When a wurtzite-structured AlN(0001) thin film with ruthenium (0001) top and bottom electrodes shorted together (8 cation planes thick, hcp Ru strained to fit the film, abrupt single-domain model, with 1/3 N added for each outermost cation at its top interface, polarized toward the top interface, at the interface that the polarization points toward) is calculated with r2SCAN+rVV10 (remark: not checked against measurements), the film–electrode spacing, measured from the outermost cations to the first electrode plane is 2.79 Å, the intralayer buckling of the electrode's 1st layer is 0.05 Å, the Bader charge summed over the near half of the electrode, per interface area is -0.41 e/nm², the ⟨q_Bader⟩ of the film's outermost N atoms is -2.11 e and the largest outward offset of the film's N from its terminal cation layer is 1.69 Å.

We ran r2SCAN+rVV10 on an orthorhombic (Pca2_1) Hf0.5Zr0.5O2(001) ferroelectric capacitor with Ag(110) electrodes at zero bias (8 cation planes thick, ordered alloy, fcc Ag strained to fit the film, abrupt single-domain model, polarization counted from cubic fluorite, at the interface that the polarization points toward) (remark: not checked against measurements; the electrode is strained by up to 6.8%; an electrode reconstructed) and found that its film–electrode spacing, measured from the outermost cations to the first electrode plane is 2.46 Å, its intralayer buckling of the electrode's 1st layer is 0.56 Å, its Bader charge summed over the near half of the electrode, per interface area is -1.47 e/nm², its ⟨q_Bader⟩ of the film's outermost O atoms is -1.28 e and its largest outward offset of the film's O from its terminal cation layer is 0.49 Å.